* Pr2NiFeO6 [P21/c]: r2SCAN+U density ρ 6.98 g cm⁻³, ΔE vs. competing phases 11 meV/atom, density of states at the Fermi level 0.12 per eV per atom
* Na3Lu4AuO8 [R-3m]: r²SCAN density ρ 8.31 g cm⁻³, ΔE vs. competing phases 25 meV/atom, crystal binding energy relative to isolated atoms 5.81 eV atom⁻¹
* VWOs [P-3m1]: r²SCAN density ρ 16.29 g cm⁻³, crystal binding energy relative to isolated atoms 7.05 eV atom⁻¹, density of states at the Fermi level 0.80 per eV per atom
* LaCO [C2/m]: vdW-DF3-opt2 density ρ 5.43 g cm⁻³, ΔE vs. competing phases 54 meV/atom